Computed values

Within r2SCAN molecular dynamics, the recoil ejection of H from the surface of Si(111) with an on-top H monolayer (one per top Si) plus an additional 0.9 HCl per nm² (3.593 eV primary knock-on atom H in the topmost position, 1 H–Si bond to the slab, directed along the normal toward vacuum, 1.15 nm² cell, 0 K, one simulation) is found to have a ΔPE at 2.18 fs of 1.14 eV, a ΔPE at 5.1 fs of 2.52 eV, a ΔPE at 9.62 fs of 3.11 eV and a ΔPE at 15.06 fs of 3.32 eV.

Within r2SCAN molecular dynamics, one impact of a neutral 5 eV O atom on pristine TiN(100) (normal incidence, aimed 0.1 Å from the highest Ti atom, along a line passing 0.10 Å from Ti 0.2 Å below the top and 0.10 Å from N 2.2 Å below the top, slab at 0 K, depths measured down from the host's highest atom, negative above it) (remark: the total energy wasn't well conserved; one trajectory, not a mean) is found to have a ΔPE at 43.3 fs of 0.94 eV and a ΔPE at 84.2 fs of 0.84 eV.

One impact of a neutral 25 eV Ar atom on α-quartz SiO2(0001) with 9.7 geminal silanols per nm², after adding 2.8 HCl per nm² (incident along the normal, aimed at a point 0.1 Å from the highest Si atom, on a line that passes 1.83 Å from H 1.2 Å above the top and 1.46 Å from H 0.7 Å above the top, slab at 0 K, depths below the host's highest atom, negative above it) was studied in r2SCAN molecular dynamics (remark: the total energy wasn't well conserved; one trajectory, not a mean), where its ΔPE at 1.2 fs equals -0.01 eV, its ΔPE at 7.1 fs equals 0.05 eV, its ΔPE at 13 fs equals 0.31 eV, its ΔPE at 19 fs equals 0.86 eV, its ΔPE at 25 fs equals 1.48 eV and its ΔPE at 31.1 fs equals 2.68 eV.

The recoil ejection of F from the surface of fluorinated monoclinic ZrO2(-111) surface with 18.0 F atoms per nm² (F atom 0.86 Å below the topmost atom, with 2 F-Zr bonds to the surface, 8.146 eV recoil along the outward surface normal, 1.33 nm² cell, 0 K, single trajectory) was studied in r2SCAN molecular dynamics, where its ΔPE at 6.07 fs equals 1.23 eV, its ΔPE at 12.95 fs equals 3.09 eV, its ΔPE at 19.68 fs equals 4.32 eV, its ΔPE at 29.31 fs equals 5.34 eV, its ΔPE at 40.81 fs equals 5.81 eV and its ΔPE at 53.88 fs equals 6.06 eV.

Within r2SCAN molecular dynamics, the recoil ejection of Hf from the surface of bare (-111)-oriented monoclinic HfO2 surface (cell 1.31 nm², 0 K, Hf lying 0.91 Å below the highest atom (6 Hf-O bonds to the surface) recoiling with 28.91 eV at 25° from the outward normal, azimuth random and open, single trajectory) (remark: may be off, as the trajectory didn't conserve energy well) is found to have a ΔPE at 304.28 fs of 19.93 eV and a ΔPE at 346.73 fs of 20.57 eV.

One impact of a neutral 5 eV Cl atom on bare Cu(111) (incident along the normal, on a line that passes 0.71 Å from Cu at the top and 1.90 Å from Cu at the top, slab at 0 K, depths below the host's highest atom, negative above it) was studied in r2SCAN molecular dynamics (remark: the total energy wasn't well conserved; one trajectory, not a mean), where its ΔPE at 70.9 fs equals -0.86 eV, its ΔPE at 87.8 fs equals 0.30 eV, its ΔPE at 166.3 fs equals 0.27 eV, its ΔPE at 261.7 fs equals -0.27 eV, its ΔPE at 382.4 fs equals -0.84 eV and its ΔPE at 495.4 fs equals -1.15 eV.

Within r2SCAN molecular dynamics, the recoil ejection of S from the surface of initially bare Mo(110), then modified (added S: 4.8 per nm²) (kick along the outward normal to the S atom, which has 3 S-Mo bonds to the surface and is outermost, 0.84 nm² cell at 0 K, one trajectory after a recoil of 6.297 eV) is found to have a ΔPE at 8.9 fs of 1.31 eV, a ΔPE at 19.91 fs of 3.36 eV, a ΔPE at 35.28 fs of 4.72 eV, a ΔPE at 52.91 fs of 5.32 eV and a ΔPE at 82.58 fs of 5.78 eV.

Within r2SCAN molecular dynamics, one impact of a neutral 25 eV H atom on reconstructed amorphous Al2O3 with F (θ = 0° from the surface normal, impact parameter b = 1.32 Å (F, height 0.7 Å) and 1.45 Å (Al, depth 0.5 Å), T_slab = 0 K, depth = 0 at the topmost host atom, negative above) (remark: one trajectory, not a mean; a learned potential made the glass) is found to have a ΔPE at 5.7 fs of 3.82 eV, a ΔPE at 6.5 fs of 12.67 eV, a ΔPE at 10.3 fs of 4.02 eV, a ΔPE at 13.4 fs of 1.87 eV, a ΔPE at 16.4 fs of 2.20 eV and a ΔPE at 20.3 fs of 1.91 eV.